Simulation summary

Crystal	Symmetry	System	Theory	Remark	Result
bare Pnma-NiSi(010) (shortest cell edge along b)	-	C atom (in CH3; bonded to 3 H, and to Si of the surface) of reacted AlMeCl2 (split into AlCl2 (on Ni and Si) and CH3 (on Si)), coverage 0.89 per nm²	RPBE ΔSCF on r²SCAN+rVV10 geometries	its lab check passed, but had no case like this; the thin slab distorts; the surface is metastable, as it has a lower form; other products may be lower	BE(C 1s) relative to the Fermi edge with single-line experimental calibration 283.27 eV
the first intermediate in the aqueous cleavage of the Si-N bond of SiF3-NHSiH3 (a cluster model of silicon nitride) by HF2⁻	-	no further explicit waters, etchant at 1 mol/L, associative path; at this point: adduct	ωB97M-V/SMD//B3LYP-D4	-	Wiberg bond index (WBI) for the Si-N bond to the departing group 0.79; IAO atomic charge at the Si centre 2.00 e; partial charge on the leaving nitrogen from intrinsic atomic orbital analysis -1.20 e
vacuum-separated HfO2 (-111) slab containing 5 cation layers and constructed from the monoclinic structure (space group P21/c)	-	with 1 × (3 O replaced by 2 N) on each face per 44 Å² cell	PBEsol on r²SCAN+rVV10 geometries	not checked against measurements	surface energy σ (mean of both faces, relative to the crystal and free NH3 and H2O at 0 K) 3.03 J/m^2; energy above the monoclinic bulk (space group P21/c), with NH3 and H2O referenced to the free molecules at 0 K 824.6 meV per cation; ΔE per 3 O → 2 N substitution (vs. bare film, NH3 in, H2O out, negative if favorable) 5.042 eV; size of the vacuum-level shift from one face to the other 0.00 eV
hydroxylated rutile SnO2(110), with 4.7 terminal OH and 4.7 bridging OH per nm², after replacing 9.3 OH per nm² by Cl	-	1.29 nm² cell	r²SCAN+rVV10	from a provisional projection; sensitive to the slab's thickness	average Cl–Sn ICOHP of added Cl bonded to 1 Sn -5.80 eV; mean BO(Cl–Sn) by ICOBI, added Cl bonded to 1 Sn 0.77
the reaction cyclo[CH2CH2CH2CH2CH]* → cyclo[CH2CH2CH2CHCH]* + H* on Si-terminated tetragonal MoSi2(112)	-	-	r²SCAN+rVV10//rev-vdW-DF2	the same calculation in rev-vdW-DF2 missed its lab check; the barrier may be too low, as DFT didn't follow the whole path	energy barrier for the surface reaction from the adsorbed initial state 1.77 eV
underdense amorphous InGaZnO4 of density 4.75 g/cm³	-	In atom (bonded to 5 O; 3.18 Å from the defect) at an O vacancy holding one H (charge +1; as H on metal; the missing O was bonded to 2 In, 1 Ga and 1 Zn; nearest metals Zn at 2.1 Å, Ga at 2.2 Å, In at 2.6 Å, In at 2.7 Å and Ga at 3.3 Å)	HSE06 on r²SCAN geometries	such values missed their lab check, which had only other elements; a learned potential made the glass; the sign means little, as η is near 1	indium-115 quadrupolar coupling C_Q -109 MHz
gaseous Mo(O)H2	-	name: dihydridooxomolybdenum	ωB97M-V//ωB97X-D3(BJ)	-	spin multiplicity of the lowest electronic state 3
dihafnium silicide	I4/mcm, #140	randomly placed Hf atoms on Si sites, 6.2 per 100 lattice sites, or 19% of the Si sites, atoms at rest, averaged over directions	PBEsol + Kubo-Greenwood	not checked against measurements	ρ0 182 μΩ-cm; specific residual resistivity of the defects ρ0/c 29 μΩ cm per % of sites
bare anatase TiO2(101)	-	Cl atom (in Cl3MoO; bonded to Mo; Cl-Mo 2.29 Å) of reacted MoOCl4 (split into Cl3MoO (on O and Ti) and Cl (on Ti)), coverage 0.86 per nm²	r²SCAN+rVV10	other products may be lower	perpendicular height above the outermost heavy atom of the adsorbate-free substrate 4.0 Å
tungsten disilicide	I4/mmm, #139	randomly placed interstitial O atoms, 3.2 per 100 lattice sites	LDA on PBEsol geometries	-	density of states at the Fermi level 0.10 states/(eV atom)
gas-phase reaction HfCp(NMe2)3 → HfCp(NMe2)2 + NMe2	-	-	PBE0-D3(BJ)	not checked against measurements	ΔH_diss(298 K) of the bond 357.4 kJ/mol; ΔrS(298 K, 1 bar) 200 J/(mol K)
gaseous SnCp	-	name: (cyclopentadienyl)tin	ωB97X-D3(BJ)	-	zero-point energy 2.252 eV
a-SiN:H ([H] = 20 at.%, cell composition Si44N62H26)	-	reaction Si-N + CH3OH → Si-OCH3 + H-N of one molecule with one Si-N bond, at one 1.76 Å bond picked as typical, with the attacked Si bonded to 4 N, and the leaving N to 3 Si at angles of 120° and 122° to the bond, before the molecule comes	r²SCAN+rVV10	the glass is a bond-switching model	Bader charge on the attacked Si atom 3.08 e; atoms-in-molecules (AIM) net charge of the leaving nitrogen -2.30 e
an isolated pair of neutral Tc and Hg atoms	-	lowest electronic state found	scalar-relativistic r²SCAN	-	energy gap between the two lowest electronic configurations found at 2.6 Å 0.17 eV
a-MoO3 surface (4.1 OH nm⁻²) representing the native oxide of molybdenum	-	reaction MoCl5 → MoCl4* + Cl* at a full inhibitor layer of aniline (bound by aniline + OH* → C6H6N* + H2O; 2.7 per nm²), less one molecule per cell,, 1.46 nm² cell, gas at 10 Pa	transition-state theory on HSE06-D3(BJ)//r²SCAN+rVV10	not checked against measurements; a structure isn't fully relaxed; from a constrained structure, not a true saddle; one patch of a glass that a learned potential made; with estimated vibrations	log10(k/s⁻¹) from the adsorbed state at 400 °C 4.8
4H-SiC	P63mc	Al on Si's site next to a vacancy of C, 4H polytype, charge 0, spin 1/2, on the hexagonal site of C and the quasi-cubic site of Si, about Cs symmetry, nucleus: Si with 3 C at 1.87 to 1.90 Å, 3.22 Å from the atom with the most spin, mean of 2 alike	DD-PBE0 on HSE06 geometries	the isotropic part lacks core polarization	²⁹Si isotropic hf coupling (Axx + Ayy + Azz)/3 -65.7 MHz; ²⁹Si dipolar hyperfine coupling T (A∥ = a_iso + 2T) -9.92 MHz